Relaxed structures from a DFT study of a Si vacancy near the interface of Al2O3 on Si(001)

They can include metastable forms and reference structures, such as a clean host or a free molecule. Learned potentials proposed many of the starting structures, and made any amorphous part.

A periodic cell (Al108H8O186Si207), relaxed in HSE06:
509
Lattice="10.8885 10.8885 0 -10.8885 10.8885 0 0.0498 0.3116 31.9149" pbc="T T T"
O -1.164 12.579 0.015
H 2.889 13.01 0.047
O 1.439 4.181 0.078
O -6.884 7.066 0.129
O 4.03 7.063 0.138
O 1.308 15.029 0.203
Si -2.525 2.575 0.545
Si 0.239 5.248 0.536
Si -5.839 5.872 0.541
Si 5.119 5.908 0.544
Si 5.954 10.456 0.506
Si 7.696 8.816 0.645
Si -4.793 10.406 0.601
Si -2.524 13.465 0.623
Si 0.167 16.165 0.627
Si -0.197 0.456 0.678
Si 2.565 3.141 0.714
Si -7.856 8.247 0.718
Si 3.025 8.216 0.721
Si -3.137 8.698 0.722
Si -0.233 11.369 0.784
Si 2.304 13.982 1.014
Si 1.407 6.879 1.8
Si 6.751 7.05 1.841
Si 6.842 12.242 1.838
Si 1.354 17.866 1.815
Si -1.334 4.144 1.883
Si -4.122 6.905 1.856
Si -1.359 9.634 1.928
Si 9.469 9.727 1.882
Si 1.427 1.53 1.984
Si 4.16 4.277 1.966
Si -6.571 9.666 2.004
Si 4.221 9.72 1.989
Si -1.418 15.085 1.989
Si 4.027 15.188 1.996
Si -3.785 12.147 2.085
Si 1.063 12.502 2.391
Si -2.71 5.542 3.178
Si 0.059 8.208 3.155
Si -8.026 11.042 3.246
Si -5.285 13.701 3.183
Si 5.467 13.711 3.163
Si -2.751 16.591 3.168
Si 0.02 19.24 3.176
Si 0.002 2.843 3.332
Si 2.749 5.599 3.297
Si 2.721 11.045 3.284
Si 8.183 11.048 3.349
Si 2.661 16.558 3.316
Si -5.335 8.254 3.368
Si 5.48 8.33 3.369
Si -2.309 10.927 3.668
Si -0.453 13.85 3.776
Si 1.36 9.593 4.545
Si -4.006 15.161 4.536
Si -4.07 4.184 4.551
Si 1.4 4.22 4.637
Si -1.344 6.905 4.559
Si -9.465 9.691 4.553
Si -6.688 12.419 4.596
Si 4.088 12.421 4.603
Si -1.346 17.903 4.571
Si -1.337 1.503 4.689
Si -6.8 6.963 4.676
Si 4.096 6.956 4.654
Si -3.95 9.592 4.713
Si 6.847 9.675 4.702
Si 1.29 15.196 4.681
Si -0.276 10.923 5.618
Si -2.367 13.879 5.662
Si -5.448 5.522 5.942
Si 5.501 5.583 5.948
Si 2.67 13.759 5.938
Si 0.074 0.138 5.964
Si -2.719 2.879 5.987
Si 2.799 2.86 5.958
Si 0.023 5.576 5.964
Si -2.684 8.177 6.036
Si 2.721 8.304 5.985
Si 8.224 8.329 6.012
Si -8.111 8.383 5.983
Si -5.313 11.056 5.955
Si 5.445 11.063 5.988
Si 0.042 16.628 6.019
Si 1.173 12.345 7.106
Si -3.815 12.455 7.133
Si 1.431 1.5 7.322
Si -1.336 4.225 7.334
Si 4.161 4.223 7.301
Si -4.087 6.85 7.346
Si 1.396 6.925 7.334
Si 6.831 6.961 7.325
Si -1.317 9.612 7.277
Si -6.718 9.72 7.325
Si 4.066 9.688 7.32
Si 9.601 9.694 7.339
Si 4.063 15.088 7.307
Si -1.315 15.21 7.298
Si 6.817 12.408 7.352
Si 1.43 17.939 7.368
Si -2.627 11.036 8.617
Si 2.612 11.041 8.574
Si -5.277 13.768 8.563
Si 0.001 13.757 8.612
Si 0.042 2.854 8.676
Si -2.693 5.557 8.714
Si 2.795 5.57 8.671
Si -5.4 8.3 8.672
Si 0.052 8.308 8.669
Si 5.457 8.331 8.673
Si -8.097 11.042 8.692
Si 8.222 11.048 8.685
Si 5.434 13.77 8.681
Si -2.689 16.514 8.687
Si 2.768 16.494 8.673
Si 0.06 19.263 8.724
Si -6.68 12.42 9.949
Si 4.03 12.386 9.949
Si 1.415 4.223 10.013
Si 4.133 6.943 10.046
Si -1.332 6.976 10.018
Si -4.005 9.681 9.987
Si 1.37 9.677 10.047
Si 6.853 9.676 10.02
Si -1.318 12.398 10.037
Si -4.023 15.126 10.025
Si 1.387 15.107 9.98
Si -1.317 17.888 10.029
Si -1.317 1.51 10.075
Si -4.065 4.209 10.057
Si -6.752 6.945 10.055
Si -9.47 9.708 10.089
Si 0.048 5.615 11.339
Si -5.347 11.069 11.326
Si 5.469 11.073 11.304
Si -8.089 13.736 11.331
Si 0.041 16.497 11.334
Si -2.72 2.855 11.424
Si -5.354 5.614 11.428
Si -8.122 8.299 11.408
Si -2.67 8.332 11.406
Si 2.752 8.304 11.385
Si 8.21 8.332 11.42
Si 0.023 11.035 11.44
Si -2.705 13.749 11.403
Si 2.727 13.739 11.353
Si -5.347 16.499 11.409
Si 0.042 0.156 11.465
Si -6.69 9.696 12.642
Si 4.175 9.687 12.643
Si -1.348 4.296 12.676
Si -6.717 15.074 12.67
Si 4.152 15.065 12.664
Si -1.347 15.179 12.678
Si 1.378 6.941 12.752
Si -3.979 6.973 12.825
Si -1.365 9.69 12.825
Si 9.527 9.69 12.828
Si -9.45 12.421 12.774
Si -4.051 12.379 12.805
Si 1.398 12.408 12.784
Si 6.799 12.371 12.791
Si 1.38 17.817 12.752
Si -3.98 17.853 12.827
Si -0.032 2.952 14.021
Si 2.825 5.527 13.982
Si -8.014 10.996 14.038
Si 2.859 10.996 14.037
Si -0.049 13.832 14.037
Si 2.821 16.407 13.988
Si -0.008 8.282 14.143
Si -5.354 8.428 14.082
Si 5.527 8.424 14.075
Si -5.43 13.759 14.146
Si 5.445 13.759 14.143
Si -0.008 19.164 14.14
Si -2.602 5.579 14.202
Si 8.138 11.043 14.236
Si -2.605 16.46 14.203
Si -2.736 11.044 14.251
Si -6.729 6.969 15.236
Si 4.158 6.969 15.24
Si 1.444 4.198 15.339
Si -9.434 9.668 15.331
Si 1.449 9.67 15.34
Si 1.441 15.077 15.343
Si -1.389 1.661 15.477
Si -6.781 12.372 15.539
Si 4.101 12.37 15.536
Si -1.389 12.547 15.501
Si -4.043 15.087 15.512
Si 6.842 15.089 15.502
Si -1.284 6.948 15.664
Si -4.114 9.693 15.694
Si 6.772 9.69 15.686
Si -1.284 17.832 15.662
Si 0.467 0.602 16.366
Si 0.468 11.489 16.382
Si 2.154 2.288 16.541
Si 2.155 13.173 16.549
Si -5.182 5.907 16.622
Si 5.705 5.907 16.626
Si 2.682 8.134 16.6
Si 2.681 19.02 16.597
Si 0.525 5.808 16.746
Si 0.522 16.692 16.745
Si -2.908 8.112 17.01
Si -2.927 13.619 17.032
Si 7.962 13.62 17.02
Si -2.908 19 17.006
O 1.575 7.021 17.13
Si -5.285 11.33 17.077
Si 5.604 11.33 17.07
O 1.575 17.906 17.125
O -4.032 6.921 17.259
O -4.033 17.812 17.259
O -3.914 12.276 17.497
O 6.978 12.275 17.486
H 4.933 16.237 17.747
H 0.157 0.311 17.796
H 4.933 5.351 17.754
O -7.301 8.707 17.788
O 3.59 8.707 17.791
H 0.158 11.197 17.811
O 2.168 2.359 18.204
O 0.447 5.051 18.199
O 2.172 13.246 18.212
O 0.443 15.938 18.199
O -2.369 8.758 18.383
O 8.521 8.761 18.376
O -2.6 3.348 18.453
O -2.6 14.235 18.464
O -5.684 11.271 18.713
O 5.207 11.275 18.707
Al 1.061 3.629 19.242
Al 1.061 14.515 19.241
O -9.405 10.039 19.289
O 1.483 10.036 19.292
Al -9.275 11.747 19.275
Al 1.611 11.744 19.278
Al -7.158 8.264 19.447
Al 3.729 8.263 19.45
Al -3.858 11.778 19.399
Al 7.033 11.78 19.391
O 2.496 4.663 19.614
O -5.46 7.606 19.618
O 5.427 7.603 19.623
O -2.102 11.494 19.603
O 8.789 11.495 19.597
O 2.495 15.554 19.606
O 0.349 2.053 19.684
O 0.347 12.939 19.684
Al 1.158 6.046 19.754
O -5.488 15.59 19.833
O 5.401 15.592 19.825
Al 1.157 16.933 19.751
O -2.971 5.607 19.862
Al -2.241 9.63 19.927
Al 8.648 9.631 19.921
O -2.973 16.494 19.865
O 2.243 7.475 19.997
O 2.242 18.364 19.991
Al -3.241 3.77 20.133
Al -4.633 6.147 20.054
O -0.199 7.204 20.099
Al -3.244 14.657 20.141
Al -4.634 17.033 20.063
O -0.2 18.089 20.096
O -3.979 10.164 20.302
O 6.912 10.166 20.294
O -4.303 13.185 20.309
O 6.588 13.186 20.302
Al 0.854 8.781 20.362
Al -6.438 11.106 20.4
Al 4.451 11.109 20.393
Al 0.855 19.668 20.355
O 2.904 11.948 20.49
O -7.982 11.954 20.487
Al -1.051 1.593 20.627
Al 3.9 4.425 20.596
O 0.268 4.676 20.569
Al -1.051 12.481 20.63
Al 3.9 15.312 20.585
O 0.273 15.56 20.57
Al -1.768 6.627 20.705
O -6.602 9.411 20.677
O 4.29 9.415 20.673
Al -1.77 17.516 20.704
O -0.725 9.62 20.816
O -0.724 20.506 20.811
Al -4.865 8.723 20.963
Al 6.024 8.729 20.957
O -2.812 8.103 21.084
O -2.814 18.992 21.08
O -1.818 3.123 21.153
O -1.817 14.012 21.157
O -6.748 13.92 21.647
O 4.14 13.916 21.632
O -4.77 6.599 21.8
O 6.12 6.595 21.808
O -5.653 11.619 21.914
O 5.238 11.62 21.907
O -0.273 0.92 22.041
O 3.414 5.492 22.028
O -0.27 11.81 22.045
O 3.413 16.376 22.019
Al -0.442 4.437 22.146
O 1.374 9.195 22.124
Al -8.072 12.789 22.052
Al 2.822 12.781 22.056
Al -5.028 13.384 22.065
Al 5.861 13.386 22.056
O -3.95 14.936 22.061
O 6.938 14.938 22.055
Al -0.451 15.324 22.141
O 1.374 20.079 22.118
O -1.799 5.687 22.232
O -1.801 16.576 22.232
O 1.54 3.116 22.386
O 1.542 13.994 22.387
Al -0.248 10.027 22.526
Al -0.244 20.913 22.52
O -4.674 9.136 22.731
O 6.217 9.135 22.725
Al 4.665 6.463 22.769
Al 4.664 17.346 22.76
Al -2.681 8.439 22.89
Al 8.203 8.435 22.886
Al -4.22 10.927 22.909
Al 6.669 10.928 22.905
O -3.519 12.552 22.907
O 7.368 12.555 22.906
Al -2.556 3.117 22.963
Al 2.182 4.639 22.997
Al -2.557 14.003 22.968
Al 2.176 15.526 22.985
Al -3.659 5.57 23.102
O 0.727 5.601 23.064
Al -3.659 16.456 23.107
O 0.722 16.486 23.055
O -0.893 8.295 23.19
O -0.894 19.181 23.19
O -6.901 7.954 23.267
O 3.986 7.965 23.265
O -2.538 10.211 23.257
O 8.346 10.206 23.259
O -8.719 11.77 23.316
O 2.179 11.763 23.327
O -0.81 3.16 23.43
Al -8.461 8.75 23.413
Al 2.426 8.762 23.422
O -0.811 14.051 23.432
Al 0.436 1.798 23.503
Al 0.438 12.691 23.504
Al 0.024 6.99 23.957
O -3.237 7.149 23.963
O -5.58 13.618 23.986
O 5.292 13.62 23.967
O -5.395 16.453 24.004
O 5.494 16.45 23.995
Al 0.015 17.866 23.955
O -3.229 18.032 23.965
O -0.139 21.7 24.243
O -2.912 4.351 24.306
Al -5.909 9.174 24.282
Al 4.984 9.172 24.281
O -0.142 10.816 24.252
O -2.917 15.232 24.314
O 2.996 4.143 24.463
O -5.154 10.822 24.495
O 5.726 10.823 24.486
O 2.985 15.041 24.456
O 1.469 7.838 24.593
O 1.468 18.713 24.584
O 3.198 9.745 24.739
O -7.687 9.751 24.709
Al -6.123 15.087 24.724
Al 4.754 15.089 24.711
Al -1.758 10.481 24.846
Al 9.138 10.464 24.84
Al -8.736 11.317 25.072
Al 2.146 11.328 25.09
Al -5.79 12.306 25.103
Al 5.083 12.309 25.083
O 1.059 2.044 25.29
O 1.053 12.943 25.287
O -0.606 6.153 25.375
O -0.612 17.013 25.369
Al -2 5.068 25.595
O 5.722 8.289 25.648
Al -2.004 15.932 25.609
Al -3.494 7.683 25.652
Al 7.41 7.671 25.657
O -5.182 8.303 25.668
O -2.34 9.044 25.7
O 8.571 9.029 25.708
O -7.43 12.439 25.672
O 3.454 12.457 25.677
Al 2.353 3.119 25.857
Al 2.338 14.026 25.855
Al 2.017 8.448 26.213
O -2.354 11.482 26.204
O 8.546 11.468 26.191
Al 1.994 19.317 26.208
O -3.149 6.104 26.444
O -9.441 10.212 26.438
O 1.456 10.236 26.469
O -6.36 15.225 26.5
O 4.511 15.235 26.486
O -3.141 16.982 26.458
O 1.869 4.865 26.647
O -5.006 12.882 26.597
O 5.881 12.891 26.562
O 1.859 15.775 26.64
O -1.008 4.225 26.816
O 3.484 7.427 26.761
O -1.019 15.099 26.848
O 3.473 18.341 26.783
Al 0.291 5.755 26.942
Al 0.276 16.629 26.945
Al 3.436 5.696 27.077
Al 3.427 16.602 27.071
O 0.821 7.531 27.215
Al 7.358 12.246 27.185
Al -3.523 12.254 27.228
O 0.79 18.405 27.194
Al 5.208 8.109 27.423
Al -2.656 9.761 27.36
Al 8.236 9.751 27.362
Al -5.673 8.133 27.461
O -3.629 8.289 27.678
O 7.259 8.28 27.675
Al -10.464 10.858 27.748
O -8.081 13.737 27.721
Al -6.128 13.746 27.719
Al 4.744 13.75 27.68
O 2.77 13.759 27.713
Al 0.423 10.87 27.785
O -0.946 9.735 27.929
Al -1.209 2.976 27.991
O -0.942 20.614 27.958
Al -1.213 13.873 28.059
Al -3.255 6.59 28.17
O 7.061 10.88 28.229
O -2.92 13.524 28.239
O 7.97 13.532 28.166
Al -3.261 17.468 28.186
O -0.262 1.519 28.325
O -5.216 6.542 28.27
O 5.669 6.535 28.266
O -3.808 10.881 28.263
O 4.702 9.422 28.38
O -0.254 12.42 28.393
O -1.439 6.895 28.543
Al -0.249 8.157 28.496
O -6.14 9.414 28.488
Al -0.248 19.026 28.498
O -1.457 17.789 28.585
O 0.518 5.235 28.697
O 0.504 16.133 28.714
Al 1.921 4.196 28.77
O 3.345 5.265 28.847
O -6.421 12.231 28.849
O 4.445 12.246 28.784
Al 1.918 15.105 28.777
O 3.341 16.168 28.837
O -9.076 10.946 28.937
O 1.799 10.976 28.986
Al -8.153 12.425 28.967
Al 2.721 12.454 28.968
O -5.262 14.661 28.993
O 5.624 14.664 28.951
Al 5.458 10.751 29.13
Al -5.376 10.756 29.223
O -2.914 5.225 29.291
O -2.916 16.101 29.316
Al 5.022 5.397 29.43
Al 5.019 16.281 29.416
Al 7.307 14.523 29.526
Al -1.063 5.407 29.624
Al -3.589 14.518 29.607
O -0.984 3.508 29.676
O -0.977 14.412 29.74
Al -1.072 16.306 29.669
O 1.655 2.715 29.84
O 0.476 8.7 29.913
O 1.691 13.648 29.874
O 0.566 19.491 29.892
Al -0.013 2.087 30.164
Al 0.025 13.015 30.243
Al -9.475 9.953 30.382
Al 1.391 9.995 30.435
O 5.683 10.929 30.848
O -5.052 10.966 30.941
O -10.47 11.342 31.037
O 5.496 16.418 31.045
O -5.335 16.462 31.039
O -0.58 5.985 31.179
H 8.16 8.748 31.177
O 0.516 11.426 31.179
O -3.379 14.046 31.245
O 7.542 14.05 31.15
H -2.627 8.68 31.256
O -0.644 16.864 31.252
O 2.631 9.547 31.481
O -8.256 9.613 31.503
H -7.503 13.685 31.538
O -1.1 1.993 31.883
